{"formula": "zinc-blende InP", "sg": "F-43m", "case": "C on In's site, charge -1, C relaxed off the site", "xc": "r2SCAN", "remark": "rough, as its electronic state depends on the k-points", "distance from C to P (the 3 nearest P among the neighbors of C and of its starting site) [Å]": 1.83, "stretching force constant between C and P (the 3 nearest P among the neighbors of C and of its starting site) [eV/Å²]": 10.3, "distance from C to P (the 4th nearest P among the neighbors of C and of its starting site) [Å]": 3.29, "stretching force constant between C and P (the 4th nearest P among the neighbors of C and of its starting site) [eV/Å²]": 0.5}